Computed values

## TaB₂ (space group P6/mmm, no. 191), Fᵢ diffusion, highest-energy transition state of (001) in-plane migration, F neighboring 2 B
r2SCAN results
remark: the real crystal is probably full of vacancies, unlike this ideal one
vibrational energy ħω of F in the fixed host (lower of two modes across the path): 63 meV
vibrational energy ħω of F in the fixed host (higher of two modes across the path): 70 meV